Crystal  Theory  Remark  Result
B20 PdGa(110)/trigonal GeO2(10-11) interface  r²SCAN+rVV10  this method failed a lab check: work of separation  work of separation 1.33 J/m²
Ce(111) coating on Mo2C(101)  r²SCAN+rVV10  this method failed its lab check  work of separation 3.55 J/m²; work of adhesion (at most twice the metal's surface energy) 2.87 J/m²; contact angle 0 degrees